First-principles data

Crystal	Symmetry	Functional	Remark	Formation enthalpy [eV/atom]
Mn3Zn2Ga	P4/mmm	PET-OMat-S (machine-learned potential)	-	0.0
PbSiGe$_2$	#216	DFT-LDA	doubtful: it includes the strain energy of another functional's geometry	0.3
MnCoB$_2$	#119	PET-OMat-S (machine-learned potential)	-	-0.4
ordered Mg$_{0.25}$Zn$_{0.75}$O	#44	SevenNet-0 (machine-learned potential)	-	-1.7